IrNi3Si8 (space group P4/mmm) / GFN1-xTB (tight binding) / volume: 15.3 Å^3/atom